First-principles data

Ba24PaZr2TcO32 (P4/mmm, tetragonal) / r²SCAN / density: 5.66 g/cm³ / energy above competing phases: 73 meV/atom / cohesive energy: 5.62 eV/atom
HfPdAuIn (F-43m) / r²SCAN / density: 13.55 g/cm³ / energy above competing phases: 68 meV/atom / cohesive energy: 4.66 eV/atom / states at Fermi level: 0.39 per eV per atom
HfTi2Si6 (Cmcm, orthorhombic) / r²SCAN / density: 5.49 g/cm³ / energy above competing phases: 18 meV/atom / cohesive energy: 5.40 eV/atom / states at Fermi level: 0.20 per eV per atom
Zr4CuP5 (P2/m) / r²SCAN / density: 5.25 g/cm³ / energy above competing phases: 67 meV/atom / cohesive energy: 5.58 eV/atom / states at Fermi level: 0.29 per eV per atom
V6WRu (I4/mmm, tetragonal) / r²SCAN / density: 9.09 g/cm³ / energy above competing phases: 18 meV/atom / cohesive energy: 5.48 eV/atom / states at Fermi level: 0.78 per eV per atom
Ba6Si2O (P21/c, monoclinic) / r²SCAN / density: 4.39 g/cm³ / energy above competing phases: 63 meV/atom / cohesive energy: 3.57 eV/atom
TaSeCl (P21/m, monoclinic) / vdW-DF-cx / density: 7.41 g/cm³ / energy above competing phases: 33 meV/atom / states at Fermi level: 0.29 per eV per atom
NiHf15O32 (P1) / r²SCAN / density: 9.85 g/cm³ / energy above competing phases: 38 meV/atom / cohesive energy: 7.56 eV/atom